Computed values

[r2SCAN+rVV10] Cd2HgO3 [R-3m], (11-20) surface, 6.8 Å film: conduction band minimum below the vacuum level = 4.44 eV
[BEEF-vdW] Y2Sc3SiTe5 [C2/m]: N(E) within ~0.4 eV of EF = 0.319 states/eV per atom
[DFT-PBEsol] Ba3CaTe4 [P2/c]: average electronic part of the relative permittivity = 6.450, isotropically averaged refractive index n(λ → ∞) = 2.540
[DFT-HSE06] RhZn2Al6 [P31m], neutral missing Al atom (V_{Al}) (13-fold site), 27-atom host supercell, chemical potentials taken from the elemental phases (remark: doubtful: it includes the strain energy of another functional's geometry): formation energy E_f = 0.51 eV
[DFT-PBEsol] MgFe6Ge4 [R-3m]: N(E) within ~0.4 eV of EF = 0.887 states/eV per atom, DOS spin polarization near EF = -47.26 %, G_VRH = 62.32 GPa, Hill-averaged Young's modulus = 163.9 GPa, second-order elastic constant C11 = 265.2 GPa, second-order elastic constant C12 = 112.5 GPa
[DFT-r2SCAN] orthorhombic divanadium pentoxide [Pmmn], Ir-for-vanadium substitution (Ir_{V}), 1 out of 8: unit-cell parameter a = 3.562 Å, unit-cell edge length b = 11.80 Å, unit cell dimension c = 4.198 Å, average nearest-neighbor distance at the 5-coordinate dopant site = 1.924 Å, change in cell volume per atom = -1.076 %
[DFT-r2SCAN] BaMg2Si2(100) [I4/mmm], slab thickness = 11.5 Å: work function Φ = 3.18 eV
[DFT-PBEsol] CsRbCdHgSb2 [P3m1], neutral H interstitial, 24-atom cell, from the pure elements: formation energy E_f = 0.80 eV